{"formula": "the reaction CNH* → NH* + C* on Ir(111)", "xc": "harmonic transition-state theory on r²SCAN+rVV10//rev-vdW-DF2", "remark": "the same calculation in rev-vdW-DF2 missed its lab check on barriers", "base-10 logarithm of the forward reaction rate constant in s⁻¹ at 200 °C": -7.0, "base-10 logarithm of the forward reaction rate constant in s⁻¹ at 300 °C": -3.9, "base-10 logarithm of the forward reaction rate constant in s⁻¹ at 400 °C": -1.7, "log10 of the reverse rate constant in s⁻¹ at 300 °C, per site at unit coverages": -5.6}
{"formula": "the reaction Rh(PF3)2* → Rh(PF3)* + PF3* on Si-terminated MnP-type RhSi(011) (axes b < a < c)", "xc": "harmonic transition-state theory on optB88-vdW//rev-vdW-DF2", "remark": "the same calculation in rev-vdW-DF2 missed its lab check on barriers", "base-10 logarithm of the forward reaction rate constant in s⁻¹ at 200 °C": -1.6, "base-10 logarithm of the forward reaction rate constant in s⁻¹ at 300 °C": 0.9, "base-10 logarithm of the forward reaction rate constant in s⁻¹ at 400 °C": 2.7, "log10 of the reverse rate constant in s⁻¹ at 300 °C, per site at unit coverages": 5.5}
{"formula": "OSiO* → SiO* + O* on Ru(0001)", "xc": "harmonic transition-state theory on optB88-vdW//rev-vdW-DF2", "remark": "the same calculation in rev-vdW-DF2 missed its lab check on barriers", "base-10 logarithm of the forward reaction rate constant in s⁻¹ at 200 °C": 5.9, "base-10 logarithm of the forward reaction rate constant in s⁻¹ at 300 °C": 7.2, "base-10 logarithm of the forward reaction rate constant in s⁻¹ at 400 °C": 8.2, "log10 of the reverse rate constant in s⁻¹ at 300 °C, per site at unit coverages": 5.9}
{"formula": "reaction AlCl* + H* → Al* + HCl* on Al-terminated θ-CuAl2(001)", "xc": "harmonic transition-state theory on rev-vdW-DF2", "remark": "this method missed its lab check on barriers; only an estimate, as no saddle converged", "log10 of the forward rate constant in site⁻¹ s⁻¹ at 200 °C and unit coverages": 0.7, "log10 of the forward rate constant in site⁻¹ s⁻¹ at 300 °C and unit coverages": 3.1, "log10 of the forward rate constant in site⁻¹ s⁻¹ at 400 °C and unit coverages": 4.8, "log10 of the reverse rate constant in s⁻¹ at 300 °C, per site at unit coverages": 13.1}
{"formula": "cyclo[CCCH₂CHCHCHCH₂CH]* + O* → cyclo[CCCH₂CHCHCCH₂CH]* + OH* on Rh(111)", "xc": "harmonic transition-state theory on optB88-vdW//rev-vdW-DF2", "remark": "the same calculation in rev-vdW-DF2 missed its lab check on barriers", "log10 of the forward rate constant in site⁻¹ s⁻¹ at 200 °C and unit coverages": -1.4, "log10 of the forward rate constant in site⁻¹ s⁻¹ at 300 °C and unit coverages": 1.2, "log10 of the forward rate constant in site⁻¹ s⁻¹ at 400 °C and unit coverages": 3.0, "log10 of the reverse rate constant in s⁻¹ at 300 °C, per site at unit coverages": 3.4}
{"formula": "Ir(cyclo[CCHCHCHCH])* dissociation on Al/Ir-terminated IrAl(110) (yielding Ir* + cyclo[CCHCHCHCH]*)", "xc": "harmonic transition-state theory on rev-vdW-DF2", "remark": "this method missed its lab check on barriers", "base-10 logarithm of the forward reaction rate constant in s⁻¹ at 200 °C": -0.3, "base-10 logarithm of the forward reaction rate constant in s⁻¹ at 300 °C": 2.1, "base-10 logarithm of the forward reaction rate constant in s⁻¹ at 400 °C": 3.8, "log10 of the reverse rate constant in s⁻¹ at 300 °C, per site at unit coverages": 11.9}
{"formula": "the reaction HCO* → CO* + H* on N-terminated ε-TaN(10-11)", "xc": "harmonic transition-state theory on rev-vdW-DF2", "remark": "this method missed its lab check on barriers; the saddle has no imaginary mode on a rigid slab; the barrier may be too low, as DFT didn't follow the whole path", "base-10 logarithm of the forward reaction rate constant in s⁻¹ at 200 °C": -0.5, "base-10 logarithm of the forward reaction rate constant in s⁻¹ at 300 °C": 2.1, "base-10 logarithm of the forward reaction rate constant in s⁻¹ at 400 °C": 3.9, "log10 of the reverse rate constant in s⁻¹ at 300 °C, per site at unit coverages": 5.0}
{"formula": "dissociation of adsorbed SiH₃I into adsorbed SiH₃ and I on the Si-terminated (111) surface of C54-phase TiSi₂ with 15.4 preadsorbed Si atoms per nm²", "case": "cell cross-section 1.36 nm^2", "xc": "harmonic transition-state theory on rev-vdW-DF2", "remark": "this method missed its lab check on clean surfaces' barriers; the surface itself rearranges; the layer is metastable", "base-10 logarithm of the forward reaction rate constant in s⁻¹ at 200 °C": 8.2, "base-10 logarithm of the forward reaction rate constant in s⁻¹ at 300 °C": 8.9, "base-10 logarithm of the forward reaction rate constant in s⁻¹ at 400 °C": 9.3, "reactive sticking coefficient at 300 °C (log10)": -2.6}
{"formula": "the reaction Si2H6* → 2 SiH3* on Mo(110) precovered with 8.9 Cl per nm²", "case": "1.12 nm² cell", "xc": "harmonic transition-state theory on rev-vdW-DF2", "remark": "this method missed its lab check on clean surfaces' barriers; an adsorbed state may be short-lived; the layer rearranges into a higher form than its reference, and a lower one may exist; only an estimate, as no saddle converged", "base-10 logarithm of the forward reaction rate constant in s⁻¹ at 200 °C": -3.6, "base-10 logarithm of the forward reaction rate constant in s⁻¹ at 300 °C": -1.2, "base-10 logarithm of the forward reaction rate constant in s⁻¹ at 400 °C": 0.5}
{"formula": "surface reaction cyclo[CH₂CH₂CH₂CH₂CH](ads) → cyclo[CH₂CH₂CH₂CHCH](ads) + H(ads) on TiN(100) with mixed N/Ti termination", "xc": "harmonic transition-state theory on RPBE//rev-vdW-DF2", "base-10 logarithm of the forward reaction rate constant in s⁻¹ at 200 °C": 3.2, "base-10 logarithm of the forward reaction rate constant in s⁻¹ at 300 °C": 5.0, "base-10 logarithm of the forward reaction rate constant in s⁻¹ at 400 °C": 6.3, "log10 of the reverse rate constant in s⁻¹ at 300 °C, per site at unit coverages": 8.3}
{"formula": "CHCHCHC* -> CHCHCH* + C* at the Si-terminated tetragonal WSi₂ (112) surface", "xc": "harmonic transition-state theory on r²SCAN+rVV10//rev-vdW-DF2", "remark": "the same calculation in rev-vdW-DF2 missed its lab check on barriers; the surface itself rearranges; the barrier may be too low, as DFT didn't follow the whole path; a much lower path may exist", "base-10 logarithm of the forward reaction rate constant in s⁻¹ at 200 °C": -6.0, "base-10 logarithm of the forward reaction rate constant in s⁻¹ at 300 °C": -2.7, "base-10 logarithm of the forward reaction rate constant in s⁻¹ at 400 °C": -0.3, "log10 of the reverse rate constant in s⁻¹ at 300 °C, per site at unit coverages": 4.8}
{"formula": "Al(CH₃CH(CH₂)CH₃)2F* → Al(CH₃CH(CH₂)CH₃)2* + F* on the Al/Ni-terminated NiAl(110) surface", "xc": "harmonic transition-state theory on r²SCAN+rVV10//rev-vdW-DF2", "remark": "the same calculation in rev-vdW-DF2 missed its lab check on barriers; no saddle was found on the path", "base-10 logarithm of the forward reaction rate constant in s⁻¹ at 200 °C": 6.6, "base-10 logarithm of the forward reaction rate constant in s⁻¹ at 300 °C": 8.1, "base-10 logarithm of the forward reaction rate constant in s⁻¹ at 400 °C": 9.1, "reactive sticking coefficient at 300 °C (log10)": 0.0}
{"formula": "*Hf(NH₂)I → *Hf(NH)I + *H on the Hf/N-terminated HfN(100) facet", "xc": "harmonic transition-state theory on rev-vdW-DF2", "remark": "this method missed its lab check on barriers; the program warned about an electronic state; the barrier may be too low, as DFT didn't follow the whole path", "base-10 logarithm of the forward reaction rate constant in s⁻¹ at 200 °C": 6.2, "base-10 logarithm of the forward reaction rate constant in s⁻¹ at 300 °C": 7.3, "base-10 logarithm of the forward reaction rate constant in s⁻¹ at 400 °C": 8.2, "log10 of the reverse rate constant in s⁻¹ at 300 °C, per site at unit coverages": 3.0}
{"formula": "WOBr₃* → WBr₃* + O* on W(110)", "xc": "harmonic transition-state theory on optB88-vdW//rev-vdW-DF2", "remark": "the same calculation in rev-vdW-DF2 missed its lab check on barriers; a bond is so stretched that an adsorbate may be little more than its pieces; the barrier may be far too high, as the path may not begin at the reactant's lowest pose; no saddle, as the path falls straight to the products; a reactant or product has no intact minimum; further bonds break past the saddle", "base-10 logarithm of the forward reaction rate constant in s⁻¹ at 200 °C": 8.0, "base-10 logarithm of the forward reaction rate constant in s⁻¹ at 300 °C": 8.8, "base-10 logarithm of the forward reaction rate constant in s⁻¹ at 400 °C": 9.4}
{"formula": "the reaction SiH2CH2CHCH2* → SiHCH2CHCH2* + H* on Si-terminated NiSi2(111)", "xc": "harmonic transition-state theory on optB88-vdW//rev-vdW-DF2", "remark": "the same calculation in rev-vdW-DF2 missed its lab check on barriers; the saddle is mainly another motion than the bond's breaking", "base-10 logarithm of the forward reaction rate constant in s⁻¹ at 200 °C": 5.5, "base-10 logarithm of the forward reaction rate constant in s⁻¹ at 300 °C": 6.7, "base-10 logarithm of the forward reaction rate constant in s⁻¹ at 400 °C": 7.6, "log10 of the reverse rate constant in s⁻¹ at 300 °C, per site at unit coverages": 5.6}
{"formula": "cleavage of adsorbed cyclo[CH(SiH₃)CHCHCHCH] into adsorbed cyclopentadienyl and adsorbed SiH₃ on the mixed Co/Si-terminated CoSi(100) surface", "xc": "harmonic transition-state theory on r²SCAN+rVV10//rev-vdW-DF2", "remark": "the same calculation in rev-vdW-DF2 missed its lab check on barriers; it probably has a faster way to split; the slab's lower magnetic state isn't used", "base-10 logarithm of the forward reaction rate constant in s⁻¹ at 200 °C": 5.1, "base-10 logarithm of the forward reaction rate constant in s⁻¹ at 300 °C": 6.5, "base-10 logarithm of the forward reaction rate constant in s⁻¹ at 400 °C": 7.4, "log10 of the reverse rate constant in s⁻¹ at 300 °C, per site at unit coverages": 3.1, "reactive sticking coefficient at 300 °C (log10)": 0.0}
{"formula": "Cl atom transfer from adsorbed SiHCl₃ to the Si-terminated TaSi₂(101̄2) surface, leaving SiHCl₂*", "xc": "harmonic transition-state theory on optB88-vdW//rev-vdW-DF2", "remark": "the same calculation in rev-vdW-DF2 missed its lab check on barriers; a lower path, on which other bonds change too, may exist", "base-10 logarithm of the forward reaction rate constant in s⁻¹ at 200 °C": 6.5, "base-10 logarithm of the forward reaction rate constant in s⁻¹ at 300 °C": 7.4, "base-10 logarithm of the forward reaction rate constant in s⁻¹ at 400 °C": 8.1, "log10 of the reverse rate constant in s⁻¹ at 300 °C, per site at unit coverages": 0.9, "reactive sticking coefficient at 300 °C (log10)": -4.4}
{"formula": "scission of SiH₂F* into SiHF* and H* on the (011) face of IrSi terminated by Si (axes b < a < c)", "xc": "harmonic transition-state theory on rev-vdW-DF2", "remark": "this method missed its lab check on barriers; no saddle, as the path falls straight to the products", "base-10 logarithm of the forward reaction rate constant in s⁻¹ at 200 °C": 8.6, "base-10 logarithm of the forward reaction rate constant in s⁻¹ at 300 °C": 9.3, "base-10 logarithm of the forward reaction rate constant in s⁻¹ at 400 °C": 9.7, "log10 of the reverse rate constant in s⁻¹ at 300 °C, per site at unit coverages": 6.4}
{"formula": "reaction Al(CH3CH(CH2)CH3)3Cl* + Ti(N(CH3)2)2Cl* → Ti(CH3CH(CH2)CH3)(N(CH3)2)2Cl* + Al(CH3CH(CH2)CH3)2Cl* on Al-terminated Al3Ti(110)", "xc": "harmonic transition-state theory on rev-vdW-DF2", "remark": "this method missed its lab check on barriers; only an estimate, as no saddle converged", "log10 of the forward rate constant in site⁻¹ s⁻¹ at 200 °C and unit coverages": -6.0, "log10 of the forward rate constant in site⁻¹ s⁻¹ at 300 °C and unit coverages": -3.1, "log10 of the forward rate constant in site⁻¹ s⁻¹ at 400 °C and unit coverages": -1.0, "log10 of the reverse rate constant in s⁻¹ at 300 °C, per site at unit coverages": -0.2}
{"formula": "the reaction CH2CO* → CH2C* + O* on Cu(111)", "xc": "harmonic transition-state theory on RPBE//rev-vdW-DF2", "remark": "the reactant is unbound in this method, so this means little", "base-10 logarithm of the forward reaction rate constant in s⁻¹ at 200 °C": -6.1, "base-10 logarithm of the forward reaction rate constant in s⁻¹ at 300 °C": -3.1, "base-10 logarithm of the forward reaction rate constant in s⁻¹ at 400 °C": -0.9}
{"formula": "decomposition of Al(CH₃CH(CH₂)CH₃)2Cl* to Al(CH₃CH(CH₂)CH₃)Cl* and CH₃CH(CH₂)CH₃* on the Al/Rh-terminated (110) surface of RhAl", "xc": "harmonic transition-state theory on optB88-vdW//rev-vdW-DF2", "remark": "the same calculation in rev-vdW-DF2 missed its lab check on barriers; an adsorbate has partly split", "base-10 logarithm of the forward reaction rate constant in s⁻¹ at 200 °C": 6.7, "base-10 logarithm of the forward reaction rate constant in s⁻¹ at 300 °C": 7.8, "base-10 logarithm of the forward reaction rate constant in s⁻¹ at 400 °C": 8.5}
{"formula": "the reaction C2H4* → 2 CH2* on Al/Co-terminated CoAl(110)", "xc": "harmonic transition-state theory on rev-vdW-DF2", "remark": "this method missed its lab check on barriers; the program warned about an electronic state", "base-10 logarithm of the forward reaction rate constant in s⁻¹ at 200 °C": 0.4, "base-10 logarithm of the forward reaction rate constant in s⁻¹ at 300 °C": 2.7, "base-10 logarithm of the forward reaction rate constant in s⁻¹ at 400 °C": 4.3, "log10 of the reverse rate constant in s⁻¹ at 300 °C, per site at unit coverages": 5.2, "reactive sticking coefficient at 300 °C (log10)": -2.3}
{"formula": "H atom transfer from adsorbed NH₂ to the Si-terminated CoSi₂(111) surface, leaving NH*", "xc": "harmonic transition-state theory on rev-vdW-DF2", "remark": "this method missed its lab check on barriers", "base-10 logarithm of the forward reaction rate constant in s⁻¹ at 200 °C": -1.0, "base-10 logarithm of the forward reaction rate constant in s⁻¹ at 300 °C": 1.5, "base-10 logarithm of the forward reaction rate constant in s⁻¹ at 400 °C": 3.3, "log10 of the reverse rate constant in s⁻¹ at 300 °C, per site at unit coverages": 7.4}
{"formula": "SiFI₂* dissociation to SiI₂* + F* over the hexagonal MoSi₂(101̄1) surface with Si termination", "xc": "harmonic transition-state theory on RPBE//rev-vdW-DF2", "remark": "an adsorbate has partly split", "base-10 logarithm of the forward reaction rate constant in s⁻¹ at 200 °C": 4.2, "base-10 logarithm of the forward reaction rate constant in s⁻¹ at 300 °C": 5.6, "base-10 logarithm of the forward reaction rate constant in s⁻¹ at 400 °C": 6.6}
{"formula": "reaction Al(N(CH3)2)2(CH3)* → Al(N(CH3)2)(CH3)* + N(CH3)2* on Al-terminated Al3Ta(110)", "xc": "harmonic transition-state theory on RPBE//rev-vdW-DF2", "base-10 logarithm of the forward reaction rate constant in s⁻¹ at 200 °C": 4.0, "base-10 logarithm of the forward reaction rate constant in s⁻¹ at 300 °C": 5.6, "base-10 logarithm of the forward reaction rate constant in s⁻¹ at 400 °C": 6.7, "log10 of the reverse rate constant in s⁻¹ at 300 °C, per site at unit coverages": 4.9, "reactive sticking coefficient at 300 °C (log10)": -4.1}
{"formula": "reaction Al(Me-amd)(C2H5)2* → Al(Me-amd)(C2H5)* + C2H5* on Al-terminated RuAl(100)", "case": "Me-amd: N,N'-dimethylacetamidinate", "xc": "harmonic transition-state theory on RPBE//rev-vdW-DF2", "base-10 logarithm of the forward reaction rate constant in s⁻¹ at 200 °C": 5.0, "base-10 logarithm of the forward reaction rate constant in s⁻¹ at 300 °C": 6.2, "base-10 logarithm of the forward reaction rate constant in s⁻¹ at 400 °C": 7.1, "log10 of the reverse rate constant in s⁻¹ at 300 °C, per site at unit coverages": 2.6, "reactive sticking coefficient at 300 °C (log10)": -17.0}
{"formula": "the reaction Pt(MeCp)(CH3)* → Pt(MeCp)* + CH3* on Si-terminated PtSi(011) (axes b < a < c)", "xc": "harmonic transition-state theory on rev-vdW-DF2", "remark": "this method missed its lab check on barriers", "base-10 logarithm of the forward reaction rate constant in s⁻¹ at 200 °C": 11.1, "base-10 logarithm of the forward reaction rate constant in s⁻¹ at 300 °C": 11.5, "base-10 logarithm of the forward reaction rate constant in s⁻¹ at 400 °C": 11.7, "log10 of the reverse rate constant in s⁻¹ at 300 °C, per site at unit coverages": 0.5}
{"formula": "Al(CH₃)₂* + Ti(CH₃)Cl₃* ⟶ Al(CH₃)₂Cl* + Ti(CH₃)Cl₂* step at the Al-terminated γ-TiAl (110) slab", "xc": "harmonic transition-state theory on RPBE//rev-vdW-DF2", "remark": "may include the slab's own magnetism; only an estimate, as no saddle converged", "log10 of the forward rate constant in site⁻¹ s⁻¹ at 200 °C and unit coverages": 7.3, "log10 of the forward rate constant in site⁻¹ s⁻¹ at 300 °C and unit coverages": 8.1, "log10 of the forward rate constant in site⁻¹ s⁻¹ at 400 °C and unit coverages": 8.7, "log10 of the reverse rate constant in s⁻¹ at 300 °C, per site at unit coverages": 8.4}
{"formula": "dissociation of adsorbed cyclo[C(CH₂CH₃)CH₂CH₂CH₂CH] into cyclo[C(CH₂CH₃)CH₂CH₂CHCH]* and H* on Co(0001)", "xc": "harmonic transition-state theory on rev-vdW-DF2", "remark": "this method missed its lab check on barriers", "base-10 logarithm of the forward reaction rate constant in s⁻¹ at 200 °C": 10.3, "base-10 logarithm of the forward reaction rate constant in s⁻¹ at 300 °C": 10.8, "base-10 logarithm of the forward reaction rate constant in s⁻¹ at 400 °C": 11.2, "log10 of the reverse rate constant in s⁻¹ at 300 °C, per site at unit coverages": 8.4, "reactive sticking coefficient at 300 °C (log10)": 0.0}
{"formula": "the reaction SiClF2* → SiClF* + F* on Si-terminated NbSi2(10-12)", "xc": "harmonic transition-state theory on r²SCAN+rVV10//rev-vdW-DF2", "remark": "the same calculation in rev-vdW-DF2 missed its lab check on barriers", "base-10 logarithm of the forward reaction rate constant in s⁻¹ at 200 °C": 10.3, "base-10 logarithm of the forward reaction rate constant in s⁻¹ at 300 °C": 10.7, "base-10 logarithm of the forward reaction rate constant in s⁻¹ at 400 °C": 11.0, "log10 of the reverse rate constant in s⁻¹ at 300 °C, per site at unit coverages": 12.1}